Within transition-state theory on r²SCAN+rVV10, the etch step (*O)Si(OH)3 + H2O(g) + NH3(g) → *OH + NH3(g) + Si(OH)4(g) (H2O breaking the last Si-O back bond, with NH3 as the proton's relay; once the site has reacted with 2 H2O) on amorphous SiO2 with 4.1 OH per nm² (at the Si that starts bonded to O at 1.60, O at 1.61, O at 1.63 and O at 1.64 Å, whose 1.63 Å bond breaks, 1.45 nm² cell) (remark: this method missed its lab check on barriers; a higher saddle may lie on the way; one patch of a glass that a learned potential made; one site of one small amorphous model; the products lie above the transition state; the reference surface relaxed to a lower form; the surface is metastable, as it has a lower form) is found to have a log base 10 of the per-second reaction rate constant of the adsorbed species at 25 °C of -9.4, a log base 10 of the per-second reaction rate constant of the adsorbed species at 250 °C of -0.2 and a log base 10 of the per-second reaction rate constant of the adsorbed species at 600 °C of 4.7.